Calculated properties

A surface Hf atom (bonded to 6 O, and to N of the adsorbate; 1.7 Å below the adsorbate-free surface's top heavy atom; one of 2 alike) beside intact adsorbed Zr(NMe2)4 on hydroxylated m-HfO2(-111) slab with 2.3 singly coordinated and 2.3 bridge-bonded OH groups per nm² of surface (adsorbate coverage of 0.76 per nm²) was studied in r²SCAN+rVV10 (remark: at best metastable, as a reacted form is lower), where its d_min(Hf–O) equals 2.11 Å, its longest Hf–O bond equals 2.27 Å and its Hf–N(ads) bond length equals 2.34 Å.